Computed values

Crystal & System & Method & d$_{TS}$(Al-Cl), breaking bond [Å] & Modulus of the imaginary harmonic frequency of the transition structure on a rigid slab [cm^-1] & net atomic Bader charges summed over the adsorbate in the transition state [e] & ZPVE correction to the forward barrier height [eV] \\
\hline
the reaction Al(acac)Cl2* → Al(acac)Cl* + Cl* on Al-terminated NiAl(100) & acac: acetylacetonate & rev-vdW-DF2 & 3.37 & 54 & -2.63 & -0.01 \\
AlH$_{2}$Cl* dissociating to AlH$_{2}$* + Cl* on Al/Cu-terminated η2-CuAl(001) (b < c < a) & - & rev-vdW-DF2 & 3.11 & 23 & -1.25 & -0.03 \\